Simulation summary

CdGeN2 (I-42d), (110) surface, 3.5 Å film by HSE06 => theoretical VBM–CBM gap 2.28 eV